Computed values

cubic AlSb(110) surface [F-43m], 19.7 Å thick slab, relaxed (1×1) surface cell, cleaved between planes 2.18 Å apart, both surfaces terminated by Al and Sb | DFT-r2SCAN (remark: may be a surface state) | depth of the highest filled level below the vacuum level 5.08 eV